DFT results

* matlockite-type BaFCl (space group P4/nmm, No. 129): DFT (PBE) direction-averaged hole mass mh (harmonic mean) 1.552 m_e
* In4Se3S (space group R3m): PBE+D3(BJ) direction-averaged hole mass mh (harmonic mean) 0.125 m_e
* YGaAl2N4 (space group P-42m): DFT (r2SCAN) direction-averaged hole mass mh (harmonic mean) 1.545 m_e
* La2CH2 (space group I-4m2, No. 119): mBJ direction-averaged hole mass mh (harmonic mean) 0.775 m_e
* lanthanum yttrium oxide (space group P3m1, No. 156): DFT (PBE) (remark: doubtful) direction-averaged hole mass mh (harmonic mean) 1.105 m_e
* Mo4SSe7 (space group Pm, No. 6): PBE+D3(BJ) direction-averaged hole mass mh (harmonic mean) 0.908 m_e
* PbTiO3 (space group P4mm): DFT (LDA) direction-averaged hole mass mh (harmonic mean) 0.439 m_e
* B6N5P (space group Cm, No. 8), (001)-plane biaxial strain: -2.4%: GFN1-xTB (tight binding) (remark: doubtful) direction-averaged hole mass mh (harmonic mean) 0.577 m_e
* barium strontium hafnium oxide BaSrHf2O6 (space group P4/mmm, No. 123), [001], [110] shear strain component = +4.5%: DFT (PBE) (remark: doubtful) direction-averaged hole mass mh (harmonic mean) 1.370 m_e
* Sn4S5Se3 (space group P3m1): PBE+D3(BJ) direction-averaged hole mass mh (harmonic mean) 0.603 m_e
* InGa2N3 (space group P63mc), -1.5% biaxial strain in the (0001) plane, other dimensions held: DFT (PBE) direction-averaged hole mass mh (harmonic mean) 0.267 m_e, E_strain 6.884 meV/atom, mean biaxial stress (tension positive) -5.640 GPa
* Al3AsSb2 (space group I-4m2, No. 119): DFT (PBE) direction-averaged hole mass mh (harmonic mean) 0.185 m_e
* Mo2Se3Te (space group Imm2, No. 44), (010)-plane biaxial strain: -3%: r2SCAN+rVV10 direction-averaged hole mass mh (harmonic mean) 0.709 m_e
* lead(II) oxide, free-standing 2D crystal, under an in-plane biaxial strain of +1.5%: DFT (PBEsol) direction-averaged hole mass mh (harmonic mean) 1.509 m_e, E_strain 1.830 meV/atom, mean normal membrane stress (tension positive) 0.763 N/m
* Na2TaNbO6 (space group R3), -1% biaxial strain in the (0001) plane: AM05 (remark: doubtful) direction-averaged hole mass mh (harmonic mean) 4.351 m_e
* Mg3ZnGe2Si2N8 (space group P1, No. 1): DFT (PBE) direction-averaged hole mass mh (harmonic mean) 1.579 m_e